Simulation summary

* amorphous SiO2 with 4.1 OH per nm², gain peak (mostly the antisymmetric deformation of CH3 bonded to N; the lower in wavenumber of 2 such) in the infrared difference spectrum (after less before, reacting groups only, field normal to the surface, 20 cm-1 line width) of the step O-H* + SiMe2(NMe2)2 → O-SiMe(NMe2)2* + CH4, 1.5 nm² cell: r²SCAN+rVV10 (remark: not checked against measurements; one small patch, and a learned potential made the glass; the product may have lower forms) infrared intensity per cell of a single line as high as the gain peak 10 km/mol
* clean p(2×2)-reconstructed Si(100) surface with asymmetric dimers, gain peak (mostly the rock of CH3 bonded to N) in the infrared difference spectrum (after less before, reacting groups only, field normal to the surface, 20 cm-1 line width) of the step Hf(NEtMe)4 → Hf(NEtMe)3* + NEtMe*, lateral cell size 1.2 nm²: r²SCAN+rVV10 (remark: not checked against measurements; this method's intensities are noisy on Si and Ge, and weak ones by twofold or more; the product may have lower forms) infrared intensity per cell of a single line as high as the gain peak 6.9 km/mol